Simulation summary

Calculations on wurtzite CdTe (P63mc) with GGA-PBEsol yield an elastic constant C33 of 71.27 GPa, an elastic constant C44 of 11.81 GPa, a Poisson's ratio (Hill average) of 0.351, a longitudinal speed of sound in a polycrystal of 3.216 km/s, a transverse speed of sound in a polycrystal of 1.540 km/s and an elastic Debye temperature of 158.8 K. Measurements on CdTe (F-43m) find a Poisson's ratio of 0.4. Measurements on CdTe (phase not stated) find a Debye temperature of 158 K (low-temperature limit). Measurements on CdTe (zincblende, F-43m) find a longitudinal speed of sound of 3.4 km/s (300 K) and a transverse speed of sound of 1.7 km/s (300 K).